First-principles data

* LiMnRhO4 [Imma, #74]: r2SCAN density 5.30 g/cm³, energy above competing phases -29 meV/atom, cohesive energy 4.85 eV/atom
* NaGaC [P4/nmm, #129]: r2SCAN density 4.22 g/cm³, cohesive energy 3.33 eV/atom
* CaFeO3 [R3, #146], double counting: following, kelvin: 600: PBEsol+DMFT at 600 K magnetic ions' share of the states at the poorer edge of the gap by DMFT, taken as 0 if there is no gap or a wide band sets it 3 %
* BaHgPb [P63/mmc, #194]: r2SCAN bulk modulus 32 GPa